{"formula": "La2ScVS6", "sg": "#14", "xc": "hybrid DFT (HSE06)", "theoretical direct gap Eg^dir [eV]": 1.60}
{"formula": "CaAsP", "sg": "#9", "xc": "hybrid DFT (HSE06)", "theoretical direct gap Eg^dir [eV]": 1.27, "theoretical E_gap with SO coupling [eV]": 1.01}
{"formula": "LiNb(PO4)2", "sg": "C2/m", "xc": "hybrid DFT (HSE06)", "theoretical direct gap Eg^dir [eV]": 4.48, "theoretical E_gap with SO coupling [eV]": 4.39}
{"formula": "ZnBeSe2", "sg": "#26", "xc": "hybrid DFT (HSE06)", "theoretical direct gap Eg^dir [eV]": 3.47, "theoretical E_gap with SO coupling [eV]": 3.39}
{"formula": "NaAg2SbCl8", "sg": "#2", "xc": "hybrid DFT (HSE06)", "theoretical direct gap Eg^dir [eV]": 1.53, "theoretical E_gap with SO coupling [eV]": 1.49, "theoretical smallest direct gap including spin–orbit coupling (SOC) [eV]": 1.53}
{"formula": "CsLuFeSe3", "sg": "#11", "xc": "r²SCAN+rVV10", "theoretical direct gap Eg^dir [eV]": 0.46}
{"formula": "Cs2Mo5O16", "sg": "#15", "xc": "hybrid DFT (HSE06)", "theoretical direct gap Eg^dir [eV]": 4.40, "theoretical E_gap with SO coupling [eV]": 4.39}
{"formula": "KAcCuO3", "sg": "#12", "xc": "DFT (r2SCAN)", "theoretical direct gap Eg^dir [eV]": 1.14, "theoretical E_gap with SO coupling [eV]": 1.07}